With DFT-HSE06, we obtain for CsW3S7 (C2) a computed Eg^dir of 1.97 eV.